First-principles data

According to HSE, Sc3Sn (P63/mmc) has a lowest zone-centre optic mode frequency (negative when imaginary) of 109.8 cm^-1.

According to PET-OMat-S (machine-learned potential), monoclinic lithium hydrogen selenide (Cc, no. 9) (uniaxial strain ε = +1.6% along [001]) has a lowest zone-centre optic mode frequency (negative when imaginary) of 74.09 cm^-1.

According to r²SCAN, orthorhombic Y2S2Se (Immm, no. 71) (applied [010]–[100] shear of +4.5%) has a lowest zone-centre optic mode frequency (negative when imaginary) of 65.37 cm^-1.

At the rVV10 level, monoclinic Ti2PtS4Se2 (C2/m, no. 12) shows a lowest zone-centre optic mode frequency (negative when imaginary) of -70.41 cm^-1.

According to PET-OMat-S (machine-learned potential), Ca2AuBi (Fm-3m) (-1.5% biaxial strain in the (001) plane) has a lowest zone-centre optic mode frequency (negative when imaginary) of 41.94 cm^-1.

According to GGA-PBEsol, tetragonal Ni2CuSi (I4/mmm, no. 139) has a lowest zone-centre optic mode frequency (negative when imaginary) of 165.7 cm^-1.

According to r2SCAN+D4, Cs2Li4AsSb (Pmm2) has a lowest zone-centre optic mode frequency (negative when imaginary) of 29.79 cm^-1.

At the rVV10 level, Pt3TeS5 (Cm) (-1.5% uniaxial strain along [010]) shows a lowest zone-centre optic mode frequency (negative when imaginary) of 55.35 cm^-1.

At the GGA-PBEsol level, tetragonal CaIr2SiGe (I4mm, no. 107) (under biaxial strain of +1% in the (100) plane) shows a lowest zone-centre optic mode frequency (negative when imaginary) of 120.9 cm^-1.

According to PET-MAD-S 1.6 (machine-learned potential), orthorhombic Ca3SiO (Imma, no. 74) (-3.6% [010] uniaxial strain, lateral dimensions fixed) has a lowest zone-centre optic mode frequency (negative when imaginary) of 19.74 cm^-1.

At the GGA-PBEsol level, indium phosphide (under biaxial strain of -1.5% in the (110) plane) shows a lowest zone-centre optic mode frequency (negative when imaginary) of 301.0 cm^-1, an orientation-averaged phonon thermal conductivity at 300 K of 60.17 W/(m·K) and an isotropic average of the lattice thermal conductivity tensor at 300 K in the absence of isotopic disorder of 60.80 W/(m·K). As measured, unstrained InP (cubic, F-43m) has a thermal conductivity of 68 W/(m K) (300 K).

At the r²SCAN level, Mg6Hf2ZrIn3 (C2/m) (at 8 GPa) shows a lowest zone-centre optic mode frequency (negative when imaginary) of 84.77 cm^-1.

According to PET-OMAD-S (machine-learned potential), rhombohedral titanium(IV) nitride (R-3m, no. 166) (in the unit cell of Zr3N4) has a lowest zone-centre optic mode frequency (negative when imaginary) of -311.2 cm^-1.

At the GGA-PBEsol level, alpha-PbO2-type GeO2 (Pbcn) (+5.4% shear strain between [001] and [010]) shows a lowest zone-centre optic mode frequency (negative when imaginary) of 173.7 cm^-1.

At the GGA-PBEsol level, Ta2V2CN3 (Pmm2) shows a lowest zone-centre optic mode frequency (negative when imaginary) of 126.5 cm^-1, an electron-phonon coupling strength λ of 0.350 and an electron mean free path (EMFP) at 300 K of 6.067 nm.

According to LDA, 2H-gallium arsenide (under biaxial strain of -1.5% in the (11-20) plane) has a lowest zone-centre optic mode frequency (negative when imaginary) of 50.65 cm^-1.

According to r²SCAN, cubic ordered Mg0.25Cd0.75O (P-43m, no. 215) (uniaxial strain ε = +1.5% along [110]) has a lowest zone-centre optic mode frequency (negative when imaginary) of 77.85 cm^-1.

According to PET-OMAD-S+D3(BJ) (machine-learned potential), tetragonal ordered AgIn0.5Al0.5Se2 (I-4, no. 82) has a lowest zone-centre optic mode frequency (negative when imaginary) of 10.01 cm^-1.

At the LDA+U level, pyrite-type zinc peroxide (under biaxial strain of +3% in the (001) plane) shows a lowest zone-centre optic mode frequency (negative when imaginary) of 140.7 cm^-1.

At the GGA-PBEsol level, cubic RhAsSe (P213, no. 198) (under biaxial strain of -0.75% in the (111) plane) shows a lowest zone-centre optic mode frequency (negative when imaginary) of 123.7 cm^-1, a relative permittivity εr (electronic contribution, averaged over directions) of 20.94 and a mean long-wavelength refractive index of 4.576.

At the PET-OMat-S (machine-learned potential) level, tetragonal AgIr7 (P4/mmm, no. 123) (under biaxial strain of -1% in the (110) plane) shows a lowest zone-centre optic mode frequency (negative when imaginary) of 50.05 cm^-1.

At the GFN1-xTB (tight binding) level, orthorhombic ordered In0.25Ga0.75As (Pmm2, no. 25) ((010) biaxial strain, ε∥ = +1%, ε⊥ = 0) shows a lowest zone-centre optic mode frequency (negative when imaginary) of 40.93 cm^-1.

According to r²SCAN, monoclinic ordered In0.25Ga0.25Al0.5P (Cm, no. 8) (under biaxial strain of -4.5% in the (001) plane) has a lowest zone-centre optic mode frequency (negative when imaginary) of 58.63 cm^-1, a relative permittivity εr (electronic contribution, averaged over directions) of 8.354 and a mean long-wavelength refractive index of 2.890.

According to HISS, cubic Co3Si (Pm-3m, no. 221) (under biaxial strain of +1.5% in the (111) plane) has a lowest zone-centre optic mode frequency (negative when imaginary) of 175.8 cm^-1.

According to r²SCAN, triclinic RbLi2BiBr3Cl3 (P1, no. 1) ((100) biaxial strain, ε∥ = +1%, ε⊥ = 0) has a lowest zone-centre optic mode frequency (negative when imaginary) of 36.70 cm^-1, a relative permittivity εr (electronic contribution, averaged over directions) of 2.888 and a mean long-wavelength refractive index of 1.700.

According to GGA-PBEsol, rhombohedral ordered Mg0.8Zn0.2S (R3m, no. 160) has a lowest zone-centre optic mode frequency (negative when imaginary) of 43.40 cm^-1.

At the SevenNet-0 (machine-learned potential) level, AgAcPH (P4/nmm) shows a lowest zone-centre optic mode frequency (negative when imaginary) of 56.54 cm^-1.

At the GGA-PBEsol level, monoclinic AlIn3NP3 (Cm, no. 8) shows a lowest zone-centre optic mode frequency (negative when imaginary) of 52.09 cm^-1.

According to PET-OMat-S (machine-learned potential), Hg3NI3 (Pm) has a lowest zone-centre optic mode frequency (negative when imaginary) of 12.22 cm^-1.

According to r²SCAN, monoclinic Ca3NbO4 (P2/c, no. 13) (in the unit cell of Ca3VO4) has a lowest zone-centre optic mode frequency (negative when imaginary) of -152.6 cm^-1.

At the GGA-PBEsol level, In5NP3As (Imm2) (-3% uniaxial strain along [100]) shows a lowest zone-centre optic mode frequency (negative when imaginary) of 41.51 cm^-1.

At the PET-OMat-S (machine-learned potential) level, rhombohedral B2NSb (R3m, no. 160) shows a lowest zone-centre optic mode frequency (negative when imaginary) of -185.5 cm^-1.